PET-MAD-S 1.6 (machine-learned potential) predicts that Cd3Zn2SeTe4 (Cm) (remark: without LO-TO splitting) has an ω_max(Γ) of 196 cm^-1.
DFT-PBEsol gives Ta2HfC (Cmmm) (ε_[100] = +3%, uniaxial) a mean atomic volume of 16.0 A^3/atom.
HSE06+D3 gives MgAl2S4 (R-3m) a c33 of 36.44 GPa, a c44 of 8.33 GPa and a Voigt-Reuss-Hill Poisson ratio ν_VRH of 0.271.
DFT-r2SCAN predicts that Ga6IrBa (P4/mmm) has a ΔE_f of -0.49 eV atom⁻¹.
DFT-PBEsol gives Cu5FeV2 (P-4m2) (remark: doubtful: the average over energy may be far from the value at the Fermi level itself, and can even change the other way) a D(E) averaged from about 0.2 eV below to about 0.2 eV above E_F of 0.808 states/eV per atom.
AK13 gives Sn3O4 (P2_1/c) a harmonic average of the effective mass of holes over crystal directions of 2.719 mₑ.
DFT-HSE06 gives GaAlO3 (C2/c) a mean atomic volume of 9.8 A^3/atom.
DFT (LDA) predicts that VCo (Pm-3m) has a mean atomic volume of 11.3 A^3/atom.